DFT results

At the r2SCAN+rVV10 level, K2GeSeS2 [C2/m, monoclinic] shows an energy separation between the two highest valence bands of 0.20 eV.
According to r2SCAN, LaNi4P2 [P42/mnm, tetragonal] has a reflectance at a wavelength of 450 nm of 39 %, a reflectance at a wavelength of 550 nm of 47 %, a reflectance at a wavelength of 633 nm of 52 % and a reflectance at a wavelength of 650 nm of 52 %.
At the r2SCAN level, Ti5Sb3Se [P63/mcm, hexagonal] shows a magnetic moment of 0.04 Bohr magnetons per atom.
At the r2SCAN level, Hf4SnC2S [P-6m2, hexagonal] (remark: metallic, and in good metals electrons carry most of the heat) shows a ratio of bulk modulus to shear modulus of 1.48, a vl of 5.16 km/s, a shear sound velocity of 3.08 km/s, an average sound velocity of 3.41 km/s, a Debye temperature of 402 K and a minimum lattice thermal conductivity of 0.99 W/(m·K).
At the r2SCAN level, PbP6N12H4 [Fmm2, orthorhombic] shows a number of 2p electrons per nitrogen atom in filled states of 4.3, a normalized first moment of the occupied N 2p projected density of states about the VBM of -4.15 eV, a number of 1s electrons per hydrogen atom in filled states of 0.4 and a normalized first moment of the occupied H 1s projected density of states about the VBM of -7.83 eV.
According to r2SCAN, Zr2CoIr3Si4 [P-4m2] has a ⟨V_Bader⟩(Zr) of 13.8 Å^3, a ⟨V_Bader⟩(Co) of 12.5 Å^3, a ⟨V_Bader⟩(Ir) of 24.4 Å^3 and a ⟨V_Bader⟩(Si) of 9.8 Å^3.
According to r2SCAN, 119Sn Mössbauer spectroscopy of Au3Sn2Ge2 [C2/m, monoclinic] has a Sn isomer shift relative to CaSnO3 or SnO2 of 2.72 mm/s, a Sn Mössbauer ΔEQ of -1.05 mm/s, an electric field gradient Vzz at Sn of 12.5 ×10²¹ V/m² and a tin electric field gradient (EFG) asymmetry parameter of 0.31.
According to r2SCAN, Ca5Si2P [I4/mcm, tetragonal] has a K0 of 46 GPa.
According to r2SCAN, WCrCo2 [P4/mmm, tetragonal] has an unscreened free-carrier plasma energy ħω_p of 4.93 eV, a lowest bare plasma energy over all polarisations of 4.69 eV, a lowest plasmon energy of 16.93 eV, a solar absorptance of an opaque sample of 35 %, a daylight transmission at 10 nm thickness of 10 % and a hyperbolic window width of 0.00 eV.
At the r2SCAN level, HfZr2NiRu2Al3 [Amm2, orthorhombic] shows a number of 4d electrons per ruthenium atom in filled states of 7.4, a normalized first moment of the occupied Ru 4d projected density of states about EF of -2.48 eV, a number of 3p electrons per aluminum atom in filled states of 2.3 and a normalized first moment of the occupied Al 3p projected density of states about EF of -3.02 eV.
According to r2SCAN, Ba5Ge2As [I4/mcm, tetragonal] has a d(log moment)/d(log volume) of -0.14 and a bulk modulus of elasticity of 27.9 GPa.
According to r2SCAN+rVV10, C17H12BrClN2O [P-1, triclinic] has an enthalpy of formation of -0.03 eV atom⁻¹.
At the r2SCAN+U+rVV10 level, KCu2MoCl8 [P-1, triclinic] shows an enthalpy of formation of -1.10 eV atom⁻¹.
At the r2SCAN level, HfTaZn4 [F-43m, cubic] shows a CIELAB lightness L* of 76, a CIELAB a* (+ red, − green) of 0.00, a CIELAB b* of 6 and a chroma (C*ab) of 6.
According to r2SCAN, Sc4Zn3In [R-3m, rhombohedral] has a ⟨V_Bader⟩(Sc) of 12.6 Å^3, a ⟨V_Bader⟩(Zn) of 24.8 Å^3 and a ⟨V_Bader⟩(In) of 30.9 Å^3.
According to r2SCAN shifted to the HSE06 gap, Cs3Cd2F7 [I4/mmm, tetragonal] has a static refractive index n(0) of 1.55, an ion-clamped dielectric constant of 2.39, an index of refraction at 589 nm of 1.56, an optical birefringence (λ → ∞) of 0.003, a Δn at 589 nm of 0.003 and a νd of 74.
According to r2SCAN+rVV10, MgSe [Pm-3n, cubic] has an enthalpy of formation of -1.33 eV atom⁻¹. In the lab, MgSe (NaCl type (B1), Fm-3m) shows a formation enthalpy of -272 kJ/mol (298 K).
According to r2SCAN+rVV10, Rb2Bi2S3F2 [C2/m, monoclinic] has an electron effective mass of 0.34 m0.
According to r2SCAN, ScVMn4 [R3m, rhombohedral] has a mean atoms-in-molecules (AIM) charge on Sc of 1.47 e, a mean atoms-in-molecules (AIM) charge on V of 0.47 e and a mean atoms-in-molecules (AIM) charge on Mn of -0.48 e.
According to r2SCAN+rVV10, quadruple perovskite Cs4Bi2CdCl12 has a C11 of 30.9 GPa, a C12 of 13.0 GPa, a C13 of 13.6 GPa, a C33 of 34.7 GPa, a C44 of 9.3 GPa and a C14 of -0.7 GPa.
At the r2SCAN level, CrMnAs2 [Pnnm, orthorhombic] shows an elastic shear modulus of 55.7 GPa, a modulus of elasticity in tension of 135 GPa, a Poisson coefficient of 0.21, a calculated density of 6.22 g cm⁻³, a bulk modulus of elasticity of 77.6 GPa and an A^U of 0.32.
According to r2SCAN+U, Cs2Cu2Si8O19 [P21/m, monoclinic] has a formation energy relative to the convex hull of 0.0 meV per atom and a calculated density of 3.08 g cm⁻³.
According to r2SCAN, K3YIn2O6 [C2/m, monoclinic] has a bandgap (r2SCAN, SOC not included) of 3.21 eV.
According to r2SCAN, Ca2Au4Al3Ge [P-4m2] has a nearest-neighbour bond length d(Au–Al) of 2.50 Å, a nearest-neighbour bond length d(Au–Ge) of 2.63 Å and a nearest-neighbour bond length d(Ca–Au) of 3.30 Å.